## CaSbS$_{2}$I (C2/m, No. 12)
r2SCAN with spin-orbit coupling results
band gap calculated with r2SCAN including spin-orbit coupling: 1.20 eV